Computed values

Cu2BeSiSe2S2 [C2] was studied in HSE, where its theoretical band-gap energy equals 2.3 eV.

ZnCu2GeO4 [I-42d, tetragonal] was studied in HSE, where its theoretical band-gap energy equals 2.1 eV.

Within HSE, KZn2Ta2F15 [R-3c] is found to have a theoretical band-gap energy of 6.3 eV.

MgAg2GeSe4 [I-4, tetragonal] was studied in HSEsol, where its theoretical band-gap energy equals 1.5 eV.

Within HSE, thallium gold sulfide (TlAuS2) [Cmcm, orthorhombic] is found to have a theoretical band-gap energy of 1.2 eV.

Within r²SCAN+rVV10, CuNi2Te2 [Pmm2] is found to have a theoretical band-gap energy of 0.0 eV.

Within r²SCAN, SrLaNiSn [Pnma] is found to have a theoretical band-gap energy of 0.0 eV.

Ho2MgGeO6 [Pmc21] was studied in HSE (remark: 4f levels left out), where its theoretical band-gap energy equals 4.3 eV.

thallium tungsten oxide (Tl2WO6) [P321, trigonal] was studied in HSE, where its theoretical band-gap energy equals 2.4 eV.

Hf2S [P63/mmc] was studied in r²SCAN+rVV10, where its theoretical band-gap energy equals 0.0 eV.

Within DD-r²SCANH, potassium fluoride (KF) [P6_3/mmc, hexagonal] is found to have a theoretical band-gap energy of 12.0 eV. When KF (rock-salt, Fm-3m) is measured, the band gap is 11.0 eV (approximate).

Within r²SCANh, Cu2NaCs3Te2S [Cmcm, orthorhombic] is found to have a theoretical band-gap energy of 2.4 eV.